Simulation summary

## LaGdZn2Sb2O2 (space group P4mm)
r²SCAN results
heat of formation: -1.89 eV/atom

## CaMg2Cu2Sn2 (space group R-3m)
r²SCAN results
number of 3d electrons per copper atom in filled states: 9.8
copper 3d band centre (filled states only, Fermi level at zero): -3.24 eV
number of 5s electrons per tin atom in filled states: 1.6
tin 5s band centre (filled states only, Fermi level at zero): -7.84 eV
number of 5p electrons per tin atom in filled states: 4.1
tin 5p band centre (filled states only, Fermi level at zero): -2.68 eV

## orthorhombic MgCd2Se3 (space group Imm2)
r2SCAN+rVV10 results
average Bader volume of Mg: 6.8 Å^3
average Bader volume of Cd: 22.0 Å^3
average Bader volume of Se: 38.1 Å^3

## tetragonal Sr2ZnIrO6 (space group I4/m), 193Ir Mössbauer effect
r²SCAN results
Ir IS vs. Ir metal: 0.85 mm/s